Calculated properties

Task: estimate the r²SCAN-D4//ωB97X-D3(BJ) result for the ligand-exchange pathway from SiHCl3 + SiF4 to SiCl3F + SiHF3 in the gas phase (remark: not checked against measurements).
Answer: activation enthalpy at 298 K (from separated reactants, singlet path) 177.3 kJ/mol

Q: What does DFT (PBEsol) give for a MgO/BeO superlattice (rock salt, (111) orientation) (P21/m symmetry, 4/2 cation layers per period, zero-stress geometry, a ≤ b ≤ c in pseudocubic notation, single-domain state at constant strain and 0 K) (remark: not checked against measurements; r2SCAN+rVV10 misses the rise in permittivity seen in real (Be,Mg)O films)?
A: The permittivity between fields of ±1 MV/cm (normal to the layers) is 8.31, the polarization induced by 1 MV/cm (normal to the layers) is 0.65 μC/cm² and the energy density stored at 1 MV/cm (normal to the layers) is 0.32 J/cm³.

Task: estimate the harmonic transition-state theory on optB88-vdW//rev-vdW-DF2 result for the reaction NH3* → NH2* + H* on Ir(211) precovered with 1.6 (Cp) per nm² (1.82 nm² cell) (remark: the same calculation in rev-vdW-DF2 missed its lab check on clean surfaces' barriers).
Answer: log10 of the forward rate constant in s⁻¹ (200 °C) 4.4, log10 of the forward rate constant in s⁻¹ (300 °C) 5.9, log10 of the forward rate constant in s⁻¹ (400 °C) 6.9 and log10 of the backward rate constant in s⁻¹ (300 °C, per site at unit coverages) 0.0

Q: What does r²SCAN ΔSCF on r²SCAN+rVV10 geometries give for a surface Ge atom (bonded to 3 Si, and to Zn of the adsorbate; 0.1 Å below the adsorbate-free surface's top heavy atom) beside intact adsorbed ZnEt2 on clean Si0.5Ge0.5(100)-p(2×2) with buckled dimers (surface coverage 0.82 nm⁻²) (remark: its lab check passed, but had no case like this; one random arrangement of the alloy; a 3p hole stands in for the 3d one; at best metastable, as a reacted form is lower)?
A: The core-level Ge 3d5/2 binding energy (from the vacuum level of the adsorbate-free surface, calibrated to one measured line) is 33.35 eV, the core-level Ge 3d5/2 binding-energy shift (relative to the substrate's own line) is -0.57 eV, the initial-state part of the Ge 3d5/2 shift (relative to the substrate's own line) is -0.57 eV and the final-state (screening) part of the Ge 3d5/2 shift (relative to the substrate's own line) is 0.00 eV.

Q: What does HISS give for the Li_Al defect in α-Al2O3 (space group R-3c) (total magnetic moment 1 μB for q = -1 and 0 μB for q = -2) (remark: the carrier changes its orbital on the way; from an extrapolated curve; such barriers missed their lab check, and real ones can be far lower)?
A: The classical capture barrier from the configuration-coordinate curves (hole capture at charge -2) is 0.03 eV.

Task: estimate the DFT (r2SCAN) result for arsenic replacing germanium at the Shockley partial of 90° character in Ge (space group Fd-3m) (Burgers vector 1/6⟨112⟩, line along ⟨110⟩, glide plane (111), core structure: glide set, with the single-period reconstruction, one defect per 16.1 Å of line) (remark: this method missed its lab check in Si).
Answer: binding energy to the dislocation (positive if they attract, Fermi level 0.02 eV above the valence band) 0.23 eV and binding energy to the dislocation (positive if they attract, Fermi level 0.25 eV above the valence band) 0.65 eV

Q: What does harmonic transition-state theory on optB88-vdW//rev-vdW-DF2 give for the reaction SiCl4* → SiCl3* + Cl* on Ni/Si-terminated NiSi(111) precovered with 1.9 acac per nm² (1.54 nm² cell, acac: acetylacetonate) (remark: the same calculation in rev-vdW-DF2 missed its lab check on clean surfaces' barriers; the barrier may be too low, as DFT didn't follow the whole path; may be too fast, as any rise to the separated fragments isn't counted)?
A: The log10 of the forward rate constant in s⁻¹ (200 °C) is 4.9, the log10 of the forward rate constant in s⁻¹ (300 °C) is 6.4, the log10 of the forward rate constant in s⁻¹ (400 °C) is 7.5 and the log10 of the reaction probability per collision from the gas (300 °C, if the layer doesn't block it) is -3.6.

Q: What does hybrid DFT (HSE06) give for Vac_In–Mo_In in c-In2O3 (6-fold O-coordinated In site (mean distance 2.19 Å) and 6-fold O-coordinated In site (mean distance 2.19 Å), total magnetic moment 1 μB for q = +3 and 0 μB for q = +2) (remark: one charge is never the lowest (negative U); a lower electronic state was found; such barriers missed their lab check, and real ones can be far lower)?
A: The classical capture barrier from the configuration-coordinate curves (electron capture at charge +3) is 0.01 eV and the Marcus capture barrier (electron capture at charge +3) is 0.01 eV.

Q: What does r²SCAN ΔSCF give for a Zn atom (neighbours O at 1.96, 1.97 and 2.15 Å; H at 1.65 Å; nearest metal Zn at 2.80 Å; 1.65 Å from the defect) at an O vacancy holding one H (charge -1; as H on metal; the missing O was bonded to 4 Zn; nearest metals Zn at 1.6 Å, Zn at 1.8 Å, Zn at 2.1 Å, Zn at 2.3 Å and Zn at 3.1 Å) in amorphous GaZnO_x (Ga/Zn = 1/5) (remark: not checked against measurements; a learned potential made the glass; it may ionize in a larger cell; metals trap two of the electrons, and in HSE06 such forms are almost never as stable as charge +1; without the cell's charged background, about 0.2 eV higher per unit of positive charge)?
A: The core-level Zn 2p binding-energy shift (relative to its element's mean in the defect-free film) is 0.30 eV.

Task: estimate the G0W0@ωB97X-D3(BJ)//ωB97X-D3(BJ) result for gaseous Mg(OH)2 (name: dihydroxomagnesium).
Answer: binding energy of occupied level 1 (counted from the highest, with levels of like energy grouped) 11.0 eV

Task: estimate the r²SCAN ΔSCF on r²SCAN+rVV10 geometries result for an N atom (bonded to 2 C and Hf) of intact adsorbed Hf(NMe2)4 on clean 4H-SiC(11-20) surface (surface coverage 0.93 nm⁻²) (remark: not checked against measurements; partly dissociated, with a bond stretched by over 18%).
Answer: core-level N 1s binding-energy shift (relative to N bonded to 2 C and Hf in gaseous Hf(NMe2)4) 1.47 eV, initial-state part of the N 1s shift (relative to N bonded to 2 C and Hf in gaseous Hf(NMe2)4) 2.78 eV and final-state (screening) part of the N 1s shift (relative to N bonded to 2 C and Hf in gaseous Hf(NMe2)4) -1.31 eV

Q: What does optB88-vdW//rev-vdW-DF2 give for the reaction SiI3CH3* → SiI2CH3* + I* on Si-terminated Mo5Si3(110) (remark: not checked against measurements)?
A: The reaction energy (each species adsorbed separately) is -1.69 eV.

Task: estimate the DFT (r2SCAN) result for interstitial H near the SiO2/GaN(1-100) interface (2.1 Å into the amorphous SiO2 from interface 1, bonded to 1 O at charge +1, bonded to 1 Ga at charge -1, Fermi level at the VBM of GaN, against H2 molecules) (remark: one site in one model; its depth differs with its charge; not checked against measurements).
Answer: formation energy (charge -1) 3.90 eV

Task: estimate the PBEsol ΔSCF on HSE06 geometries result for an Al atom (bonded to 4 O at 1.71 to 1.72 Å; 2.2 Å from the defect's centre; 1.5 Å into the amorphous Al2O3 from the interface) at an O vacancy (charge +2; 2.0 Å into the amorphous Al2O3 from the interface) in a stack of amorphous ZrO2 on an amorphous Al2O3 substrate (remark: atoms' shifts narrowly missed their lab check; one small model of the interface; includes a wider rearrangement of the stack; the frozen core made Al's shifts 12% off in test molecules).
Answer: core-level Al 2p binding-energy shift (relative to the mean line inside the amorphous Al2O3 without the defect) -0.21 eV, initial-state part of the Al 2p shift (relative to the mean line inside the amorphous Al2O3 without the defect) -0.04 eV and final-state (screening) part of the Al 2p shift (relative to the mean line inside the amorphous Al2O3 without the defect) -0.17 eV

Q: What does DD-PBE0 on HSE06 geometries give for Fe_Ga–B_Ga in alpha-GaN (Q = +1, S = 3, ~C1) (remark: a state with opposed spins is lower; not HSE06's ground state)?
A: The net spin on all the B atoms is 0.01 electrons, the net spin on all the Fe atoms is 4.08 electrons, the net spin on all the Ga atoms is 0.10 electrons and the net spin on all the N atoms is 1.81 electrons.

Task: estimate the DFT (r2SCAN) result for an additional indium atom in the amorphous La2O3 matrix (total charge +2, E_F halfway between the band edges, sample mean over cells with the metal at each cell's lowest-energy site) (remark: not checked against measurements; a learned potential made the glass; an electronic state is unsure; the glass settled further in some cells).
Answer: solution energy (against bulk In) 0.28 eV and solution energy (against a free In atom) -2.12 eV